According to DFT-PBEsol, O3 W1 (space group Pm3̄m, No. 221) (-1% (001) biaxial strain) (remark: doubtful) has an electron band mass of 0.23 m_e. As measured, unstrained O3 W1 (P21/c) has an electron mass of 0.9 m_e (298 K, approximate value). According to PBE+D3, K4I3Cl (space group Pm-3m) has an electron band mass of 0.37 m_e.